Computed values

Task: estimate the ωB97X-D3(BJ) result for the reaction of SiH2ClCH3 with H2 to form SiH3Cl and CH4 in the gas phase.
Answer: d(Si-C) for the reacting bond of reactant 1 1.86 Å, MBO of the reacting Si–C bond in reactant 1 1.13, q(Si) (Hirshfeld, reactant 1) 0.35 e, bond length r(H–H) for the reacting bond of reactant 2 0.76 Å and Mayer bond order of the reacting H–H bond in the second reactant 1.00

Q: What does ωB97X-D3(BJ) give for the transition state of the gas-phase reaction CoCp(CO)2 + SiF(OSiH3)3 → CoF(CO)2 + Si(OSiH3)3(cyclo[CHCHCHCHCH]) (triplet path, step 2 of 2; second reactant: a molecular model of a fluoride; surface modeled: silica) (remark: another of the model's groups binds in the highest saddle, which may lie too low)?
A: The Si–C distance (bond formed in the reaction) is 1.89 Å and the Mayer bond order of the Si–C bond formed in the reaction is 0.97.

Q: What does ωB97X-D3(BJ) give for the transition state of the gas-phase reaction Ru(C2H5)Cp(CO)2 + SiCl(OSiH3)3 → Ru(C2H5)Cl(CO)2 + Si(OSiH3)3(cyclo[CHCHCHCHCH]) (singlet path; second reactant: a molecular model of a chloride; surface modeled: silica)?
A: The r_Si–C (forming bond) is 1.95 Å and the MBO of the forming Si–C bond is 0.81.

Task: estimate the ωB97X-D3(BJ) result for the gas-phase insertion TS for SiH(CH3)3 + SiF2 → CH3SiH(CH3)SiF2CH3 (singlet-state reaction).
Answer: distance between the Si and C atoms of the bond being broken 2.25 Å, MBO(Si–C) for the breaking bond 0.49, forming Si–Si bond length 2.35 Å, MBO of the forming Si–Si bond 0.79, r_Si–C (forming bond) 2.11 Å and MBO of the forming Si–C bond 0.67

Task: estimate the ωB97X-D3(BJ) result for the reactant complex of the gas-phase insertion Si(CH3)3(N(CH3)2) + SiHCl → CH3N(CH3)Si(CH3)2SiHClCH3 (singlet state).
Answer: Si–C separation for the bond that undergoes scission in the reaction 1.86 Å, Mayer bond order (MBO) of the Si–C bond cleaved during the reaction 1.19, Si–Si distance (bond formed in the reaction) 3.07 Å, MBO(Si–Si) for the bond made in the reaction 0.04, Si–C distance (bond formed in the reaction) 3.34 Å and Mayer bond order of the Si–C bond formed in the reaction 0.00

Q: What does B3LYP-D4/C-PCM give for the second transition state in the aqueous cleavage of the Si-C bond of SiF3-C6H5 (a cluster model of a low-k film, as made or after a plasma) by OH⁻ (3 further explicit waters, etchant at 1 mol/L, associative path; at this point: Si-O forms)?
A: The Si–C(leaving group) distance is 1.905 Å, the magnitude of the imaginary frequency ν‡ is 70 cm-1, the length of the partially formed Si-O bond is 3.007 Å and the entering group–reaction centre–leaving group angle is 82 deg.

Task: estimate the B3LYP-D4/C-PCM result for the second intermediate in the aqueous cleavage of the Si-C bond of SiF3-C(SiH3)3 (a cluster model of SiC or SiCO) by HF2⁻ (3 further explicit waters, etchant at 1 mol/L, associative path; at this point: adduct).
Answer: Si–C(leaving group) distance 1.982 Å

Q: What does ωB97X-D3(BJ) give for the gas-phase ligand exchange SiCl2(CH2CH3)2 + Zn(C2H5)2 → SiCl(CH2CH3)3 + Zn(C2H5)Cl?
A: The interatomic distance R(Si-C) of the newly created bond in the first product is 1.87 Å, the Si–C Mayer bond order in the first product (new bond) is 1.10, the Hirshfeld charge q(Si) in the first product is 0.37 e, the Zn-Cl bond length in the second product (bond formed by the reaction) is 2.11 Å, the Mayer bond index for the Zn-Cl bond formed in the second product is 1.02 and the partial atomic charge of zinc in the second product (Hirshfeld method) is 0.50 e.

Task: estimate the ωB97X-D3(BJ) result for the gas-phase ligand exchange SiH2ClCH3 + AlH3 → SiH3Cl + AlH2(CH3).
Answer: d(Si-C) for the reacting bond of reactant 1 1.86 Å, MBO of the reacting Si–C bond in reactant 1 1.13, q(Si) (Hirshfeld, reactant 1) 0.35 e, length of the aluminum–hydrogen bond that reacts in the second reactant 1.59 Å, second-reactant Mayer bond order for the Al–H bond that undergoes reaction 0.95 and q(Al) (Hirshfeld, second reactant) 0.49 e

Task: estimate the ωB97X-D3(BJ) result for the reactant complex of the gas-phase reaction Mo(MeCp)(CO)(NO) + Si(CH3)(OSiH3)3 → Mo(Si(OSiH3)3)(MeCp)(CH3)(CO)(NO) (singlet; second reactant: a molecular model of a methyl; surface modeled: a low-k organosilicate).
Answer: Si–C separation for the bond that undergoes scission in the reaction 1.84 Å, Mayer bond order (MBO) of the Si–C bond cleaved during the reaction 1.24, Mo–Si distance (bond formed in the reaction) 4.37 Å, Mayer bond order of the Mo–Si bond formed in the reaction 0.00, Mo–C distance (bond formed in the reaction) 6.03 Å and Mayer bond order of the Mo–C bond formed in the reaction 0.00

Task: estimate the ωB97X-D3(BJ) result for the product adduct in the gas-phase ligand-exchange reaction of Pt(CH2CHCH2)2 with Si2H6 to give PtH(CH2CHCH2) and CH2CHCH2SiH2SiH3 (singlet state).
Answer: Si–C distance (bond formed in the reaction) 1.89 Å and Mayer bond order of the Si–C bond formed in the reaction 1.02